Task: estimate the r2SCAN meta-GGA result for the BaBi₃(311) surface in Pm3̄m (9.1 Å thick).
Answer: mean distance to the nearest neighbour 3.308 Å, distance between the film's outermost nuclei 7.586 Å and shortest distance between two atoms 3.125 Å

Task: estimate the r2SCAN meta-GGA result for the L21 ScPd₂Al(110) surface (8.9 Å thick).
Answer: mean distance to the nearest neighbour 2.660 Å, distance between the film's outermost nuclei 6.874 Å and shortest distance between two atoms 2.609 Å

Q: What does HSE06 hybrid DFT give for the ordered In₀.₅Ga₀.₅P(112̄0) surface in R3̄m (6.0 Å thick)?
A: The mean distance to the nearest neighbour is 2.317 Å, the distance between the film's outermost nuclei is 4.632 Å and the shortest distance between two atoms is 2.167 Å.

Task: estimate the DFT (PBEsol) result for a (001) thin film of AuIn (ca. 13 Å thick, outermost indium exchanged for silver).
Answer: mean distance to the nearest neighbour 2.762 Å, height between the outermost atoms 10.41 Å and distance from a replaced site to the nearest atom of the rest of the film 2.786 Å

Q: What does r2SCAN meta-GGA give for the Sc₄Ru₃Co(100) surface in I4/mmm (4.4 Å thick)?
A: The mean distance to the nearest neighbour is 2.576 Å, the distance between the film's outermost nuclei is 2.585 Å and the shortest distance between two atoms is 2.536 Å.

Q: What does DFT (PBEsol) give for a (100) thin film of NbNiAs (ca. 9 Å thick, outermost arsenic exchanged for germanium)?
A: The mean distance to the nearest neighbour is 2.415 Å, the height between the outermost atoms is 8.982 Å and the distance from a replaced site to the nearest atom of the rest of the film is 2.274 Å.

Q: What does r2SCAN meta-GGA give for the (11-20) surface of Ti2InN in R-3m (7.7 Å film)?
A: The mean distance to the nearest neighbour is 2.249 Å, the distance between the film's outermost nuclei is 6.571 Å and the shortest distance between two atoms is 1.953 Å.

Task: estimate the HSE06 hybrid DFT result for the ordered GaP₀.₅Sb₀.₅(110) surface in I4̄2d (12.3 Å thick).
Answer: mean distance to the nearest neighbour 2.427 Å, distance between the film's outermost nuclei 10.95 Å and shortest distance between two atoms 2.315 Å

Q: What does DFT (PBEsol) give for the (110) surface of FePt4Pd in P4/mmm (7.7 Å film)?
A: The mean distance to the nearest neighbour is 2.645 Å, the distance between the film's outermost nuclei is 5.937 Å and the shortest distance between two atoms is 2.573 Å.

Q: What does r2SCAN+D3(BJ) give for a sheet of TaW2S3Se3 in Cm (1 layer)?
A: The mean distance to the nearest neighbour is 2.455 Å, the height between the outermost atoms is 3.225 Å, the lattice constant a is 3.300 Å and the lattice constant b is 17.16 Å.

Task: estimate the r2SCAN meta-GGA result for the Sc₂Zr₂N₃(001) surface in C2/m (16.3 Å thick).
Answer: mean distance to the nearest neighbour 2.177 Å, distance between the film's outermost nuclei 14.69 Å and shortest distance between two atoms 2.079 Å

Task: estimate the r2SCAN meta-GGA result for the AgInSn₂(110) surface in P4/mmm (4.7 Å thick).
Answer: mean distance to the nearest neighbour 3.026 Å, distance between the film's outermost nuclei 2.370 Å and shortest distance between two atoms 2.926 Å

Q: What does r2SCAN meta-GGA give for the K₂NaZnF₆(110) surface in Fm3̄m (8.8 Å thick)?
A: The mean distance to the nearest neighbour is 2.122 Å, the distance between the film's outermost nuclei is 8.215 Å and the shortest distance between two atoms is 1.876 Å.

Task: estimate the HSE06+D3 result for a nanosheet of ordered In₀.₅Al₀.₅Cl₃ in C2 (number of layers: 2).
Answer: mean distance to the nearest neighbour 2.355 Å, height between the outermost atoms 8.858 Å and mean spacing of the layers 6.110 Å

Q: What does HSE06 hybrid DFT give for the PbVAsO₆(112̄0) surface in P312 (5.0 Å thick)?
A: The mean distance to the nearest neighbour is 1.729 Å, the distance between the film's outermost nuclei is 5.982 Å and the shortest distance between two atoms is 1.554 Å.

Q: What does HSE06 hybrid DFT give for the CoGeTe(001) surface in Pbca (16.5 Å thick)?
A: The mean distance to the nearest neighbour is 2.391 Å, the distance between the film's outermost nuclei is 14.91 Å and the shortest distance between two atoms is 2.268 Å.

Task: estimate the HSE06 hybrid DFT result for the ordered ZnSe₀.₂Te₀.₈(100) surface in I4̄m2 (4.2 Å thick).
Answer: mean distance to the nearest neighbour 2.526 Å, distance between the film's outermost nuclei 2.805 Å and shortest distance between two atoms 2.377 Å

Task: estimate the r2SCAN+D3(BJ) result for a nanosheet of Sn₃Pt₂S₁₀ in C2/m (layer number N = 1).
Answer: mean distance to the nearest neighbour 2.466 Å, height between the outermost atoms 2.972 Å, lattice constant a 3.609 Å and lattice constant b 31.08 Å

Task: estimate the DFT (PBEsol) result for the Co₅Al(101̄0) surface in P6̄2m (11.2 Å thick).
Answer: mean distance to the nearest neighbour 2.392 Å, distance between the film's outermost nuclei 9.712 Å and shortest distance between two atoms 2.329 Å

Task: estimate the r2SCAN meta-GGA result for the (11-20) surface of SrRuGe3 in P63/mmc (12.3 Å film).
Answer: mean distance to the nearest neighbour 2.580 Å, distance between the film's outermost nuclei 11.72 Å and shortest distance between two atoms 2.376 Å

Q: What does r2SCAN meta-GGA give for the (001) surface of VNiGe in P21/m (13.4 Å film)?
A: The mean distance to the nearest neighbour is 2.411 Å, the distance between the film's outermost nuclei is 11.50 Å and the shortest distance between two atoms is 2.310 Å.

Task: estimate the r2SCAN meta-GGA result for the (110) surface of Sc3Au2Cu in P4/mmm (7.0 Å film).
Answer: mean distance to the nearest neighbour 2.796 Å, distance between the film's outermost nuclei 4.807 Å and shortest distance between two atoms 2.640 Å

Q: What does r2SCAN meta-GGA give for the Sc₄Au₃Sn(101̄0) surface in R3̄m (4.2 Å thick)?
A: The mean distance to the nearest neighbour is 2.762 Å, the distance between the film's outermost nuclei is 3.261 Å and the shortest distance between two atoms is 2.657 Å.

Q: What does r2SCAN meta-GGA give for the gamma-SrRh₂As₂(101) surface (19.1 Å thick)?
A: The mean distance to the nearest neighbour is 2.575 Å, the distance between the film's outermost nuclei is 18.21 Å and the shortest distance between two atoms is 2.347 Å.